Calculated properties

According to r²SCAN, RhCu2Zn4 (space group I4/mmm) has a near-Fermi-level density of states (DOS, window half-width ≈ 0.2 eV) of 0.314 states/eV per atom. At the rev-vdW-DF2 level, HfPt8 (space group I4/mmm) shows a near-Fermi-level density of states (DOS, window half-width ≈ 0.2 eV) of 0.927 states/eV per atom. According to revTPSS, BaMg6Al2 (space group P4/mmm) (remark: doubtful) has a near-Fermi-level density of states (DOS, window half-width ≈ 0.2 eV) of 0.464 states/eV per atom. According to PET-MAD-S 1.6 (machine-learned potential), NaAuTe (space group F-43m) has a K_0 of 41 GPa. At the r²SCAN level, Ti4ZrC4 (space group I4/m) shows a lowest q = 0 optical phonon frequency ν_opt (minus sign if imaginary) of 184.9 cm-1. According to r2SCAN+D3(BJ), InGaTeS2 (space group Cmc21) has an electron effective mass of 0.21 m_0. According to GGA-PBEsol, GeSiC (space group P-3m1) (remark: without LO-TO splitting) has a highest-frequency Γ mode without LO–TO splitting of 910 cm-1. At the r²SCAN level, MgLuY (space group I4mm) shows a density of 5.625 g/cm³, a mean NN distance of 3.244 Å, an a-axis lattice constant of 3.675 Å, a unit-cell parameter c of 12.60 Å and a ⟨d⟩ from the Lu site to its 14 NNs of 3.570 Å. At the r²SCAN level, W3Rh (space group Fm-3m) (remark: without LO-TO splitting) shows a highest-frequency Γ mode without LO–TO splitting of 179 cm-1. At the HSE06+BSE level, ordered Mg0.75Zn0.25O (space group Pmmm) (biaxial ε_∥ = -1.2%, (001) plane) shows a n_BSE(589 nm) of 1.910. At the HSE level, Zr2AgIn (space group Cmmm) (at the lattice parameters of Zr2ZnIn) shows a theoretical band-gap energy of 0.00 eV. At the PBEsol+DMFT level, Nb6IrPt (space group Pm-3) shows a long-time d-shell moment in the paramagnet (maximum over sites) of 0.076 Bohr magnetons, an instantaneous d-shell moment (maximum over sites) of 1.728 Bohr magnetons and a quasiparticle mass enhancement of 1.105. According to BEEF-vdW, ZnSn5 (space group Cmmm) has a volume of 27.0 Å3/atom. According to r2SCAN+rVV10, ordered WS0.25Te1.75 (space group P3m1) has a formation energy of -0.16 eV/atom. At the r²SCAN level, HgScAu2Si2 (space group P-6m2) (under biaxial strain of +4.5% in the (0001) plane, other dimensions fixed) shows a near-Fermi-level density of states (DOS, window half-width ≈ 0.2 eV) of 0.297 states/eV per atom, a ΔE vs. the undeformed cell of 45.75 meV per atom and a mean in-plane stress (negative in compression) of 7.132 GPa. At the HSE level, AgMg2GaS4 (space group I-42m) shows a theoretical band-gap energy of 3.29 eV. According to CAM-B3LYP+SOC, ordered GeS0.2Se0.4Te0.4 (space group I4mm) has a theoretical band-gap energy of 2.74 eV. According to GGA-PBEsol, Sr2As2O2Se3 (space group C2/m) has a hole effective mass (harmonic mean over directions) of 0.287 m_0, a polycrystalline shear modulus in the Voigt-Reuss-Hill approximation of 27.16 GPa, an aggregate Young's modulus Y (VRH) of 66.24 GPa, a max. Γ phonon freq. (computed cell) of 670.5 cm-1, a Poisson's ratio (Hill) of 0.219 and an isotropic aggregate V_P of 3.844 km/s. According to r²SCAN, Au7Pt (space group Fm-3m) has a density of 19.00 g/cm³, a mean NN distance of 2.897 Å, an a-axis lattice constant of 8.195 Å and a ⟨d⟩ from the Au site to its 12 NNs of 2.897 Å. At the optB88-vdW level, LaBrI2 (space group Cmcm) shows a K_0 of 21 GPa. At the GGA-PBEsol level, RbLuTe2 (space group P63/mmc) shows an elastic Debye temperature θ_D of 175.0 K. At the r²SCAN level, 10H-SiC (space group P3m1) (under 4 GPa) shows a static relative permittivity of 9.9. Measurements on SiC (phase not stated, 6-layer polytype) at ambient pressure find a static permittivity of 9.7 (given for both 3C and 6H polytypes). According to HSE, Cs3Sc2AlSb3H3 (space group R3) has a lowest q = 0 optical phonon frequency ν_opt (minus sign if imaginary) of 37.90 cm-1. According to GGA-PBEsol, NiPdGaAl (space group F-43m) has a lowest q = 0 optical phonon frequency ν_opt (minus sign if imaginary) of 128.4 cm-1, an EPC constant λ of 0.570 and an electron MFP at 300 K of 8.620 nm.